Crystal  Case  Theory  Remark  Result
P63/mcm Zr5Al3C(10-10) on P42/mnm TiO2(100)  -  r2SCAN+rVV10  this method failed a lab check: work of separation  work of separation W_sep 2.12 J/m^2
In0.25Ga0.75P/GaP on GaP(110)  -  HSE06 + SOC  -  CBO (GaP relative to In0.25Ga0.75P) 0.244 eV; VBO (In0.25Ga0.75P relative to GaP) 0.176 eV; theoretical band gap of In0.25Ga0.75P 1.799 eV; theoretical band gap of GaP 2.218 eV
BaTiO3/KNbO3 heterojunction (substrate: KNbO3(001))  -  a dielectric-dependent hybrid + SOC  this method failed a lab check: barrier for electrons  CBO (KNbO3 relative to BaTiO3) -0.438 eV
ScF3(110) (Pm-3m) deposited on InP(110) (F-43m)  -  r2SCAN+rVV10  -  work of separation W_sep 0.86 J/m^2; shortest interatomic distance across the interface 2.23 Å; interface dipole Δ 1.83 eV
P-4m2 InGaSb2(100) [zincblende (110)] on P-4m2 HgCdTe2(100) [zincblende (110)], fit 3  -  r2SCAN+rVV10  not checked against measurements  VBO (InGaSb2 relative to HgCdTe2) 0.45 eV; CBO (InGaSb2 relative to HgCdTe2) 0.26 eV
Nb3Cu/amorphous HfO2 interface  -  r2SCAN  a learned potential made the glass; this method failed a lab check: effective work function on HfO₂  effective work function 3.762 eV
ZrW2(110) (Fd-3m) deposited on NdRhO3(100) (Pnma)  -  r2SCAN+rVV10  this method failed a lab check: work of separation  work of separation W_sep 5.23 J/m^2
ZrSe2(0001) (P-3m1) contacted by TiSi(001) (Pnma)  -  r2SCAN+rVV10 with HSE06 band edges  this method failed a lab check: a barrier's change between two metals on one substrate  electron injection barrier 0.16 eV; hole injection barrier 0.69 eV
Re(10-10) (P6_3/mmc) deposited on RbLaS2(10-14) (R-3m)  -  r2SCAN+rVV10  -  shortest interatomic distance across the interface 2.40 Å; interface dipole Δ 2.39 eV
Yb3Si5 deposited on Ga2AsSb(110)  -  r2SCAN with HSE06 band edges  this method failed a lab check: a barrier's change between two contacts on one III–V crystal; this method failed a lab check: a barrier's change between two nitrides or other such compounds on Si or Ge  electron injection barrier 0.04 eV; hole injection barrier 0.37 eV
I-42d CdGeAs2(110) on P21/c La2Si2O7(001)  -  r2SCAN+rVV10 with HSE06 band edges  -  VBO (CdGeAs2 relative to La2Si2O7) 3.33 eV; CBO (CdGeAs2 relative to La2Si2O7) -3.17 eV
Bi2Se3(0001) (R-3m) contacted by Bi3Se4(0001) (R-3m)  -  r2SCAN+rVV10 with HSE06 band edges  this method failed a lab check: a barrier's change between two metals on one substrate  hole injection barrier 1.03 eV
IrSi3/amorphous HfO2 interface  -  r2SCAN  a learned potential made the glass  work function of the separated electrode 4.719 eV; unrelaxed W_sep 2.011 J/m^2
Ga_Si at the NiSi(101)/Si(111) interface  1.95×10¹⁴ per cm²  HSE06  an idealized interface; the same calculation in r2SCAN failed its lab check  energy change on moving the impurity from the main interface site to a substitutional site in the silicon interior 1.22 eV; energy at the substitutional site in the third Si atomic layer relative to the main interface site 0.93 eV; energy on the Si site in the first atomic layer of NiSi relative to the main interface site 0.00 eV; energy at the Si site in bulk NiSi relative to the main interface site 0.39 eV
Ta deposited on 6H-SiC(000-1)  -  r2SCAN  -  interfacial energy 0.94 J/m^2
CuInO2(01-12) (R-3m) deposited on GaSb(110) (F-43m)  -  r2SCAN+rVV10  -  work of separation W_sep 1.05 J/m^2; shortest interatomic distance across the interface 1.97 Å; interface dipole Δ -0.35 eV
HoTe(100) (Fm-3m) deposited on As2Te3(001) (C2/m)  -  r2SCAN+rVV10  this method failed a lab check: work of separation  work of separation W_sep 1.33 J/m^2
P42/nmc ZrO2(001) on Ibam SiS2(010)  -  r2SCAN+rVV10 with HSE06 band edges  -  VBO (ZrO2 relative to SiS2) -1.86 eV; CBO (ZrO2 relative to SiS2) -0.05 eV
P63/mmc WS2(0001) on P4mm BaTiO3(100)  -  r2SCAN+rVV10 with HSE06 band edges  -  VBO (WS2 relative to BaTiO3) 1.61 eV; CBO (WS2 relative to BaTiO3) -0.17 eV
largely disordered AlBa/amorphous ZrO2 interface, with 4.5 O/nm² at the interface  -  r2SCAN with HSE06 band edges  a learned potential made the glass; doubtful  hole injection barrier 4.46 eV
single-layer ZrNCl contacted by As(01-12)  -  r2SCAN+rVV10 with HSE06 band edges  this method failed a lab check: a barrier's change between two contacts, against spectra  electron injection barrier 0.222 eV; hole injection barrier 2.659 eV
amorphous Al2Si2O7/single-layer MoSe2  -  dielectric-dependent PBE0  a learned potential made the glass; this method failed its lab check  theoretical Eg of the dielectric 8.554 eV
Ti2AlN(0001) (P6_3/mmc) deposited on SrO2(001) (I4/mmm)  -  r2SCAN+rVV10  this method failed a lab check: work of separation  work of separation W_sep 7.88 J/m^2
As in place of Si at the interface of WSi2(110) on Si(111)  1.95×10¹⁴ per cm²  r2SCAN  an idealized interface; this method failed its lab check  ΦBn 0.05 eV; p-type Schottky barrier height 0.73 eV
Pt_Ni at the B-type NiSi2(111)/Si(111) interface  0.49×10¹⁴ per cm²  r2SCAN  an idealized interface; this method failed its lab check  segregation energy from bulk NiSi2 -0.22 eV; electron Schottky barrier height shift, doped minus undoped 0.00 eV
crystalline Zr3HfN4/amorphous Al2O3 interface  -  r2SCAN  a learned potential made the glass; this method failed its lab check  effective work function 4.952 eV
Ba0.5Sr0.5ZrO3/SrHfO3 heterojunction (substrate: SrHfO3(001))  -  a dielectric-dependent hybrid + SOC  this method failed a lab check: barrier for electrons  CBO (SrHfO3 relative to Ba0.5Sr0.5ZrO3) 0.807 eV
amorphous Ta0.8Ca0.2O2.2/GaN  -  dielectric-dependent PBE0  a learned potential made the glass  theoretical Eg of the dielectric 5.602 eV
PtSi(110) contact on Si0.5Ge0.5(111) with Bi at the Ge or Si site of the interface  0.63×10¹⁴ per cm²  r2SCAN  the reference site may not be converged; an idealized interface; this method failed its lab check  segregation energy from bulk Si0.5Ge0.5 -0.89 eV; segregation energy from bulk PtSi -2.11 eV
Ba3V2O8(0001) (R-3m) deposited on BaNiO3(10-10) (P6_3/mmc)  -  r2SCAN+rVV10  -  work of separation W_sep 0.86 J/m^2; shortest interatomic distance across the interface 2.82 Å; interface dipole Δ -0.26 eV
Zn0.125Cd0.5Mg0.375S0.4375Se0.5625/Hg0.125Zn0.3125Mg0.5625S0.125Se0.875 heterojunction (substrate: InP(001))  -  HSE06 + SOC  -  CBO (Hg0.125Zn0.3125Mg0.5625S0.125Se0.875 relative to Zn0.125Cd0.5Mg0.375S0.4375Se0.5625) 0.185 eV; VBO (Zn0.125Cd0.5Mg0.375S0.4375Se0.5625 relative to Hg0.125Zn0.3125Mg0.5625S0.125Se0.875) -0.194 eV; theoretical band gap of Zn0.125Cd0.5Mg0.375S0.4375Se0.5625 2.431 eV; theoretical band gap of Hg0.125Zn0.3125Mg0.5625S0.125Se0.875 2.421 eV
SrHfO3/Ba0.5Pb0.5SnO3 on LaInO3(001)  -  a dielectric-dependent hybrid + SOC  -  VBO (SrHfO3 relative to Ba0.5Pb0.5SnO3) -0.307 eV; theoretical band gap of SrHfO3 6.386 eV; theoretical band gap of Ba0.5Pb0.5SnO3 2.972 eV